## Sc2AgC (R-3m)
r2SCAN results
first-neighbor distance r(Sc–C): 2.28 Å
first-neighbor distance r(Sc–Ag): 3.04 Å

## Cs4WF10 (I4, no. 79)
r2SCAN results
first-neighbor distance r(W–F): 1.94 Å
first-neighbor distance r(Cs–F): 2.77 Å

## Pd5SnP (P4/mmm, no. 123)
r2SCAN results
first-neighbor distance r(Pd–P): 2.43 Å
first-neighbor distance r(Pd–Sn): 2.80 Å

## Tl3Tm3PaS8 (R-3m)
r2SCAN+rVV10 results
first-neighbor distance r(Tm–S): 2.70 Å
first-neighbor distance r(Pa–S): 2.73 Å
first-neighbor distance r(Tl–S): 3.22 Å

## SrMgZn11 (C2/m)
r2SCAN results
nearest-neighbour spacing d(Zn–Zn): 2.57 Å
first-neighbor distance r(Mg–Zn): 2.62 Å
first-neighbor distance r(Sr–Zn): 3.24 Å

## Rb2MgUTe4 (P2/m)
r2SCAN+rVV10 results
first-neighbor distance r(Mg–Te): 3.02 Å
first-neighbor distance r(U–Te): 3.06 Å
first-neighbor distance r(Rb–Te): 3.58 Å

## Ag3Te (I4/mmm, no. 139)
r2SCAN results
nearest-neighbour spacing d(Ag–Ag): 2.87 Å
first-neighbor distance r(Ag–Te): 2.95 Å

## Hf6ON (P-31c, no. 163)
r2SCAN results
first-neighbor distance r(Hf–N): 2.22 Å
first-neighbor distance r(Hf–O): 2.26 Å

## NbNi6Al (P4/mmm, no. 123)
r2SCAN results
first-neighbor distance r(Ni–Al): 2.50 Å
nearest-neighbour spacing d(Ni–Ni): 2.50 Å
first-neighbor distance r(Nb–Ni): 2.54 Å

## BaCrV2O8 (P-3m1, no. 164)
r2SCAN+U results
first-neighbor distance r(V–O): 1.65 Å
first-neighbor distance r(Cr–O): 1.88 Å
first-neighbor distance r(Ba–O): 2.81 Å

## La4SiSe2S (P2/m)
r2SCAN+rVV10 results
first-neighbor distance r(La–Si): 2.97 Å
first-neighbor distance r(La–S): 3.00 Å
first-neighbor distance r(La–Se): 3.08 Å

## Pd15PtZn4 (P4/mmm, no. 123)
r2SCAN results
nearest-neighbour spacing d(Pd–Pd): 2.73 Å
first-neighbor distance r(Pd–Zn): 2.73 Å
first-neighbor distance r(Pd–Pt): 2.74 Å

## EuCu2Si2 (I4/mmm, no. 139)
r2SCAN results
first-neighbor distance r(Cu–Si): 2.40 Å
nearest-neighbour spacing d(Si–Si): 2.40 Å
first-neighbor distance r(Eu–Si): 3.13 Å

## Hf3Co4As4 (Pm)
r2SCAN results
first-neighbor distance r(Co–As): 2.31 Å
first-neighbor distance r(Hf–As): 2.63 Å
first-neighbor distance r(Hf–Co): 2.73 Å

## Sr2ZnGa4Al3 (P-4m2, no. 115)
r2SCAN results
first-neighbor distance r(Ga–Al): 2.56 Å
first-neighbor distance r(Zn–Ga): 2.63 Å
first-neighbor distance r(Sr–Ga): 3.34 Å

## K2U3TaO12 (C2/m, no. 12)
r2SCAN+U results
first-neighbor distance r(Ta–O): 1.98 Å
first-neighbor distance r(U–O): 2.06 Å
first-neighbor distance r(K–O): 2.82 Å

## Sc2InAl (P4/mmm, no. 123)
r2SCAN results
first-neighbor distance r(Sc–Al): 2.99 Å
nearest-neighbour spacing d(In–In): 3.12 Å

## Na3ReF8 (I4/mmm, no. 139)
r2SCAN results
first-neighbor distance r(Re–F): 2.01 Å
first-neighbor distance r(Na–F): 2.35 Å

## švenekite (calcium dihydrogen arsenate)
r2SCAN results
first-neighbor distance r(H–O): 0.98 Å
first-neighbor distance r(As–O): 1.65 Å
first-neighbor distance r(Ca–O): 2.37 Å

## Pb2CrUO6 (C2/m)
r2SCAN+U results
first-neighbor distance r(Cr–O): 2.00 Å
first-neighbor distance r(U–O): 2.10 Å
first-neighbor distance r(Pb–O): 2.58 Å

## Ca6AgGa2 (P42/mnm)
r2SCAN results
first-neighbor distance r(Ca–Ag): 3.04 Å
first-neighbor distance r(Ca–Ga): 3.22 Å

## ScCu6Al6 (Immm, no. 71)
r2SCAN results
nearest-neighbour spacing d(Cu–Cu): 2.48 Å
first-neighbor distance r(Cu–Al): 2.50 Å
first-neighbor distance r(Sc–Al): 2.90 Å

## Nb2VSn (Ama2)
r2SCAN results
first-neighbor distance r(Nb–V): 2.58 Å
nearest-neighbour spacing d(Nb–Nb): 2.60 Å
first-neighbor distance r(V–Sn): 2.89 Å

## NaAc4AuO8 (Cmmm, no. 65)
r2SCAN results
first-neighbor distance r(Au–O): 2.01 Å
first-neighbor distance r(Na–O): 2.23 Å
first-neighbor distance r(Ac–O): 2.49 Å

## EuBS3O12 (C2/c, no. 15)
r2SCAN results
first-neighbor distance r(S–O): 1.43 Å
first-neighbor distance r(B–O): 1.45 Å
first-neighbor distance r(Eu–O): 2.31 Å

## BaV4F12 (I4/mmm)
r2SCAN+U results
first-neighbor distance r(V–F): 1.99 Å
first-neighbor distance r(Ba–F): 2.73 Å

## BaPb2Br6 (P-31m, no. 162)
r2SCAN+rVV10 results
first-neighbor distance r(Pb–Br): 3.02 Å
first-neighbor distance r(Ba–Br): 3.21 Å

## AuSb2As (Pmm2)
r2SCAN results
first-neighbor distance r(Sb–As): 2.67 Å
first-neighbor distance r(Au–Sb): 2.86 Å

## C7H14N4OS (P-1, no. 2)
r2SCAN+rVV10 results
first-neighbor distance r(H–O): 0.99 Å
first-neighbor distance r(H–N): 1.01 Å
first-neighbor distance r(C–H): 1.09 Å
first-neighbor distance r(C–N): 1.29 Å
first-neighbor distance r(C–S): 1.68 Å

## NaTl2SrBr5 (Cmc2_1, no. 36)
r2SCAN+rVV10 results
first-neighbor distance r(Na–Br): 2.74 Å
first-neighbor distance r(Sr–Br): 3.01 Å
first-neighbor distance r(Tl–Br): 3.23 Å

## TaNbIrPt (Pmmm, no. 47)
r2SCAN results
first-neighbor distance r(Nb–Ir): 2.82 Å
first-neighbor distance r(Ta–Pt): 2.82 Å

## Nb4SnC2As (P-6m2, no. 187)
r2SCAN results
first-neighbor distance r(Nb–C): 2.20 Å
first-neighbor distance r(Nb–As): 2.66 Å
first-neighbor distance r(Nb–Sn): 2.99 Å